Computed values

crystal	space group	system	functional	remark	result
Al3AsBi2	P3m1	on the lattice of Al3AsSb2	LDA	-	frequency of the lowest Γ-point optical mode (negative values denote imaginary frequencies) 30.30 cm^-1
LiNbS3	R3c	at 16 GPa	optB86b-vdW	doubtful: it includes the strain energy of another functional's geometry	relative enthalpy ΔH vs. the R-3c polymorph -119.0 meV per atom
GeSSe	P3m1	-	rev-vdW-DF2	-	frequency of the lowest Γ-point optical mode (negative values denote imaginary frequencies) 124.5 cm^-1
ordered Mg0.5Cd0.5Se0.25Te0.75	Cm	[001] axis strained uniaxially by +1.6%	r2SCAN	-	strain energy per atom 0.959 meV per atom; uniaxial stress (tension positive) 0.629 GPa
ordered In0.6Ga0.4Sb	Cm	-	PET-MAD-S 1.6+D3(BJ) (machine-learned potential)	-	frequency of the lowest Γ-point optical mode (negative values denote imaginary frequencies) 41.72 cm^-1
ordered Mg0.2Cd0.8O	R-3m	-	PBEsol	-	formation energy from the elements -1.46 eV per atom
CuGeP2	I-42d	in the CuSnP2 lattice	PBE	-	average nearest-neighbor distance 2.395 angstrom; average of the 4 shortest interatomic distances from the Ge site 2.461 angstrom
ordered GaP0.75Sb0.25	Amm2	-	GFN1-xTB (tight binding)	-	volume 23.9 Å^3/atom
Rb3La2P3	R-3m	-	PBEsol	-	volume 43.5 Å^3/atom
MgCNi3	Pm-3m	-	vdW-DF2	-	volume 11.9 Å^3/atom
Sr2PdAu3Ge4	Ibam	Ibam order with 50% unlike pairs	r2SCAN	-	calculated density 9.182 g/cm^3; average nearest-neighbor distance 2.731 angstrom; a-axis lattice constant 6.362 angstrom; unit-cell parameter b 12.83 angstrom; c 10.31 angstrom
HgCd2BeTe4	Pm	-	PBEsol	doubtful: it includes the strain energy of another functional's geometry	formation energy from the elements -0.26 eV per atom